Calculations on a surface Rh atom (bonded to 9 Rh, and to C of the adsorbate; level with the adsorbate-free surface's top heavy atom; one of 3 alike) beside reacted AlMe2(OiPr) (split into C4H10AlO (on Rh) and CH3 (on Rh)) on pristine Rh(111) (coverage 1.01 per nm²) with RPBE ΔSCF on r2SCAN+rVV10 geometries (remark: its lab check passed, but had no case like this; other products may be lower) yield a Rh 3d5/2 BE (vs. EF, one-point calibration to experiment) of 306.96 eV and a Rh 3d5/2 BE shift from the substrate signal of -0.26 eV.